Calculated properties

Task: estimate the HSE06 on r2SCAN geometries result for a Ga atom (bonded to 5 O; 1.92 Å from the defect) at an O vacancy (charge +2; the missing O was bonded to 3 Ga; nearest metals Ga at 1.9 Å, Ga at 2.1 Å, Ga at 2.3 Å, Ga at 3.0 Å and Ga at 3.1 Å) in Ga2O3 with an amorphous structure (remark: such values missed their lab check; a learned potential made the glass; includes a lasting rearrangement of the glass).
Answer: NQCC C_Q for Ga-71 17.9 MHz

Q: What does r2SCAN give for an In atom (bonded to 6 O; 3.86 Å from the defect) at interstitial H (charge -1; as a hydroxyl; nearest metals Ga at 2.5 Å, Ga at 2.5 Å, Ga at 2.7 Å, Ga at 3.0 Å and Ga at 3.1 Å) in In-Ga-O in the amorphous phase (In:Ga at. ratio 1:5) (remark: not checked against measurements; a learned potential made the glass; metals trap two of the electrons, and in HSE06 such forms are almost never as stable as charge +1; includes a lasting rearrangement of the glass; without the cell's charged background, about 0.2 eV higher per unit of positive charge; with the core hole its sign may differ)?
A: The In 1s XPS binding energy shift (initial-state approximation) referenced to the mean of all In sites in the defect-free film is 0.10 eV and the initial-state contribution to the In 1s binding energy shift, referenced to the same atom with no defect present is 0.20 eV.

Q: What does rev-vdW-DF2//r2SCAN+rVV10 give for the reaction O-H* + SiCl4 → O-SiCl3* + HCl (first ligand exchange) on hydroxylated α-cristobalite SiO2(101) with 4.9 single silanols per nm² (surface supercell of 1.63 nm²) (remark: not checked against measurements)?
A: The energy of adsorption before reaction, with negative values for bound states is -0.35 eV, the net reaction energy including product desorption, from separated reactants to separated products is -0.41 eV, the energy change from separated reactants to products still adsorbed on the surface is -0.82 eV and the ΔE_des of the gaseous product is 0.41 eV.

Q: What does r2SCAN ΔSCF give for an In atom (neighbours O at 2.04, 2.06, 2.10, 2.25 and 2.41 Å; nearest metal Ga at 3.29 Å) in a-InGaZnO4 cooled at a rate of 270 × 10¹² K/s (defect-free, melt-quenched sample 6) (remark: not checked against measurements; a learned potential made the glass)?
A: The core-electron binding energy shift ΔCEBE of In 3d from the In mean in the defect-free film is 0.00 eV.

Q: What does LC-ωPBE-D3(BJ)/SMD//B3LYP-D4 give for In-O scission by HOAc (aqueous, In2O3 modeled as the cluster In(OH)2(H2O)-OIn(OH)2(H2O)) (explicit solvation by 3 extra H2O, etchant conc. 1 M, alternate mechanism to the lowest found, via initial addition of the new ligand to the metal) (remark: this method missed its lab check; the metal has fewer neighbors than in many solids, so may react far more easily than its film; the metal may hold too few waters; ωB97M-V's barriers on metals are below measured ones; forms with a further bridge, which can be much lower, were left out)?
A: The ΔG‡(25 °C, largest rise from reactants or any earlier minimum) is 46.9 kJ mol⁻¹.

Q: What does one-shot HSE06 on r2SCAN+rVV10 orbitals and geometries give for a freestanding ZrO2 membrane with (011) faces and 8 cation layers, derived from the polar oIII polymorph (Pca2_1) (polar direction c, 38 Å² surface cell with 2 H⁺ attached to the negative face and 2 OH⁻ to the positive face) (remark: not checked against measurements; includes the effect of the field from its faces' net charge)?
A: The surface excess energy per unit area relative to the parent crystal and gaseous H2O at 0 K, averaged over both sides is 0.998 J m⁻² and the E − E_ref (ref.: bulk monoclinic P21/c with isolated H2O at 0 K) is 356.9 meV per cation.

Q: What does a collision-limit estimate on r2SCAN-D4//PBE0-D3(BJ) give for the gas-phase reaction [Y(NEt2)3]2 → 2 Y(NEt2)3 (remark: not checked against measurements)?
A: The log10 of the upper-bound first-order rate constant (s⁻¹) in the high-pressure limit at 200 °C is -1.7, the log10 of the upper-bound first-order rate constant (s⁻¹) in the high-pressure limit at 300 °C is 2.1 and the log10 of the upper-bound first-order rate constant (s⁻¹) in the high-pressure limit at 400 °C is 4.8.

Q: What does transition-state theory on rev-vdW-DF2//r2SCAN+rVV10 give for the reaction AsH3(g) → AsH2* + H* (dissociative adsorption; AsH2 goes to the Ga atom and H to the As atom) at two top atoms that surface each other across a trough (bare Ga and bare As) on unpassivated clean GaAs(110) surface (surface supercell of 1.35 nm²) (remark: r2SCAN+rVV10 missed its lab check on barriers)?
A: The decadic logarithm of the rate per available site in 1/s, from the gas phase over the barrier, at 1 Torr and 400 °C is 2.8, the decadic logarithm of the rate per available site in 1/s, from the gas phase over the barrier, at 1 Torr and 550 °C is 2.7, the decadic logarithm of the rate per available site in 1/s, from the gas phase over the barrier, at 1 Torr and 700 °C is 2.7, the log10 of the rate coefficient in s⁻¹ for crossing the barrier out of the adsorbed state at 400 °C is 9.7, the log10 of the rate coefficient in s⁻¹ for crossing the barrier out of the adsorbed state at 550 °C is 10.2 and the log10 of the rate coefficient in s⁻¹ for crossing the barrier out of the adsorbed state at 700 °C is 10.5.

Task: estimate the ωB97X-D3(BJ) result for gaseous TiF2(OH)⁺ (singlet, cation of: difluoro(hydroxo)titanium).
Answer: Ti(center)–F(ligand) distance 1.705 Å, interatomic distance d(Ti-O) 1.697 Å, ∠F–Ti–F 115 deg and θ_F-Ti-O 114 deg

Q: What does PBEsol (partly with r2SCAN force constants) + T-matrix and Boltzmann transport give for Mg replacing In in wurtzite indium mononitride (space group P63mc, no. 186) (defect charge -1, conc. 1E20 cm-3, w/o free-carrier scattering, directional avg.) (remark: the same calculation in r2SCAN missed its lab check on dopants that give free carriers; the defect's scattering is probably a little low; the host's gap nearly or wholly closes in this functional)?
A: The lattice thermal conductivity at room temperature with defect scattering from force-constant changes only is 93.3 W/m·K.

Task: estimate the LAK on r2SCAN geometries result for an O atom (bonded to 1 In and 2 Ga at 1.84 to 2.21 Å) in amorphous In-Ga-Zn oxide (In:Ga:Zn = 1:4:1) (defect-free, quenched sample 1) (remark: such values missed their lab check; a learned potential made the glass).
Answer: ¹⁷O quadrupolar coupling constant C_Q 5.44 MHz

Q: What does r2SCAN ΔSCF give for a Zn atom (neighbours O at 1.80, 1.88 and 1.98 Å; nearest metal Zn at 2.71 Å; 2.51 Å from the defect) at an O vacancy (charge +2; the missing O was bonded to 2 Ga and 2 Zn; nearest metals Ga at 1.8 Å, Ga at 2.4 Å, Zn at 2.5 Å, Zn at 2.8 Å and Zn at 2.8 Å) in amorphous Ga-Zn oxide (Ga:Zn = 1:1) (remark: not checked against measurements; a learned potential made the glass; includes a lasting rearrangement of the glass; without the cell's charged background, about 0.2 eV higher per unit of positive charge)?
A: The core-electron binding energy shift ΔCEBE of Zn 2p from the Zn mean in the defect-free film is 0.42 eV.

Task: estimate the PBEsol result for Ta(110) with 1/4 ML of substitutional Ti in the topmost layer (remark: the added element's arrangement is assumed).
Answer: electron work function 4.75 eV

Q: What does PBEsol give for a rutile cell of 16 TiO2 formula units with 2 Ti replaced with Al and 1 O atom removed (lowest-energy arrangement considered, +1% biaxial epitaxial strain, (110) film, space group Cm, No. 8, ideal rutile axes ordered a ≤ b) (remark: not checked against measurements; the rutile cell can't hold a distortion that may lower it; for one orientation of the dopants; undoped rutile TiO2 comes out much too soft; includes local shifts around the defects)?
A: The mean Ti polar displacement along the a axis is 0.037 Å, the site-averaged Ti polar displacement δb is 0.037 Å and the average Ti polar off-centering along c is 0.060 Å.

Task: estimate the ωB97M-V//ωB97X-D3(BJ) result for gaseous HfCl (name: hafnium monochloride) (remark: spin-contaminated).
Answer: Hf(5d) character of the hole left by vertical ionisation 79 %, Hf(6s) character of the hole left by vertical ionisation 11 %, fraction of the vertically ionized orbital outside the occupied free-atom shells 10 % and r.m.s. radius of the orbital that loses an electron on vertical ionisation 1.4 Å

Q: What does transition-state theory on HSE06-D3(BJ)//r2SCAN+rVV10 give for Ge2H6 adsorbed on H/Si0.5Ge0.5(100)-(2×1) (two H per dimer, one on each atom) (at a gas pressure of 10 Pa, in a 1.22 nm² simulation cell) (remark: not checked against measurements; one random arrangement of the alloy)?
A: The log10 θeq of the intact molecule at 250 °C, neglecting reactions is -7.1.